Computed values

Calculations on Sr2NiRuO6 in I4/m with HSE yield a theoretical least direct gap of 0.62 eV.

With HSE, we obtain for triclinic Li4Mo5O17 in P-1, triclinic a theoretical least direct gap of 4.51 eV and a theoretical band gap with spin-orbit coupling of 4.50 eV.

Calculations on trigonal KScPuBr6 in P-31c, trigonal with HSE yield a theoretical least direct gap of 1.00 eV.

With HSE, we obtain for monoclinic SrGaH4I in C2/m, monoclinic a theoretical least direct gap of 4.70 eV, a theoretical band gap with spin-orbit coupling of 4.50 eV and a theoretical least direct gap with spin-orbit coupling of 4.57 eV.

Calculations on monoclinic CsMgVBr6 in C2, monoclinic with HSE yield a theoretical least direct gap of 2.69 eV.

With r²SCAN+U, we obtain for triclinic Rb2NiPu3O12 in P-1, triclinic a theoretical least direct gap of 1.25 eV and a theoretical band gap with spin-orbit coupling of 1.01 eV.

Calculations on tetragonal Li2AuPS4 in I-4, tetragonal with HSE yield a theoretical least direct gap of 3.07 eV, a theoretical band gap with spin-orbit coupling of 3.01 eV and a theoretical least direct gap with spin-orbit coupling of 3.01 eV.

Calculations on orthorhombic Cd2UOsO8 in Cmmm, orthorhombic with HSE yield a theoretical least direct gap of 1.55 eV, a theoretical band gap with spin-orbit coupling of 1.44 eV and a theoretical least direct gap with spin-orbit coupling of 1.58 eV.

With r²SCAN+rVV10, we obtain for trigonal silver bismuth selenide in P-3m1, trigonal a theoretical least direct gap of 1.10 eV and a theoretical band gap with spin-orbit coupling of 0.29 eV.

Calculations on monoclinic ZrSe2S in P2_1/m, monoclinic with HSE yield a theoretical least direct gap of 1.39 eV and a theoretical band gap with spin-orbit coupling of 1.24 eV.

Calculations on monoclinic CoGeS in P2_1, monoclinic with HSE yield a theoretical least direct gap of 1.01 eV and a theoretical band gap with spin-orbit coupling of 0.94 eV.

With HSE, we obtain for orthorhombic FrOH·H2O in Cmc2_1, orthorhombic a theoretical least direct gap of 5.49 eV, a theoretical band gap with spin-orbit coupling of 5.44 eV and a theoretical least direct gap with spin-orbit coupling of 5.46 eV.

With HSE, we obtain for monoclinic Ga2AtBr in C2/m, monoclinic a theoretical least direct gap of 1.02 eV, a theoretical band gap with spin-orbit coupling of 0.65 eV and a theoretical least direct gap with spin-orbit coupling of 0.78 eV.

With HSE, we obtain for Na3Li5Br8 in R-3m a theoretical least direct gap of 5.79 eV, a theoretical band gap with spin-orbit coupling of 5.61 eV and a theoretical least direct gap with spin-orbit coupling of 5.61 eV.

With HSE, we obtain for monoclinic RbTl2F8 in C2/m, monoclinic a theoretical least direct gap of 3.10 eV and a theoretical band gap with spin-orbit coupling of 3.00 eV.

Calculations on Na2TlCl5 in Cmcm with HSE yield a theoretical least direct gap of 2.71 eV, a theoretical band gap with spin-orbit coupling of 2.65 eV and a theoretical least direct gap with spin-orbit coupling of 2.71 eV.

Calculations on trigonal NaSrSmCl6 in P-31c, trigonal with HSE (remark: 4f levels left out) yield a theoretical least direct gap of 6.49 eV.

With HSE, we obtain for orthorhombic RbTlCu2Br4 in I222, orthorhombic a theoretical least direct gap of 4.01 eV, a theoretical band gap with spin-orbit coupling of 3.25 eV and a theoretical least direct gap with spin-orbit coupling of 3.25 eV.

Calculations on rhombohedral LaCuPI in R-3m, rhombohedral with HSE yield a theoretical least direct gap of 1.80 eV, a theoretical band gap with spin-orbit coupling of 1.40 eV and a theoretical least direct gap with spin-orbit coupling of 1.79 eV.

With r²SCAN, we obtain for monoclinic Li4Pa3S8 in C2, monoclinic a theoretical least direct gap of 0.60 eV.

With r²SCAN+rVV10, we obtain for C20H20Cl2MnN4O2 in P-1 a theoretical least direct gap of 1.26 eV.

Calculations on Rb2UI2Cl4 in I4/mmm with HSE yield a theoretical least direct gap of 3.15 eV.

Calculations on BiMnO4 in Cmcm with HSE yield a theoretical least direct gap of 2.49 eV and a theoretical band gap with spin-orbit coupling of 2.11 eV.

Calculations on LiScUS4 in Imma with HSE yield a theoretical least direct gap of 1.98 eV.

Calculations on triclinic CuGaI2Br2 in P1, triclinic with r²SCAN+rVV10 yield a theoretical least direct gap of 2.12 eV and a theoretical band gap with spin-orbit coupling of 2.04 eV.

With HSE, we obtain for triclinic C12H10N2S6 in P-1, triclinic a theoretical least direct gap of 1.39 eV and a theoretical band gap with spin-orbit coupling of 1.32 eV.

Calculations on orthorhombic NiGeO3 in Pmma, orthorhombic with HSE yield a theoretical least direct gap of 3.11 eV.

With HSE, we obtain for CaNiMoO(PO4)2 in Pnma a theoretical least direct gap of 2.10 eV.

With HSE, we obtain for triclinic C12H18N4O in P-1, triclinic a theoretical least direct gap of 5.83 eV and a theoretical band gap with spin-orbit coupling of 5.78 eV.

With HSE, we obtain for trigonal MgThUO6 in P-31c, trigonal a theoretical least direct gap of 3.74 eV, a theoretical band gap with spin-orbit coupling of 3.51 eV and a theoretical least direct gap with spin-orbit coupling of 3.51 eV.

Calculations on CsCeCl4 in Cmcm with r²SCAN+U yield a theoretical least direct gap of 2.13 eV.

Calculations on Pa2SCl8 in C2/m with r²SCAN+rVV10 yield a theoretical least direct gap of 1.85 eV and a theoretical band gap with spin-orbit coupling of 1.59 eV.